With GGA-PBEsol, we obtain for F at the asymmetric grain boundary (Σ75, 52.2°, (3 -4 0)/(2 -11 10)) in face-centered cubic Cu (lowest-energy structure located, 2.09 solutes per nm²) (remark: not checked against measurements) a mean segregation energy per solute atom from the most favorable site in bulk Cu, negative if bound of -1.28 eV.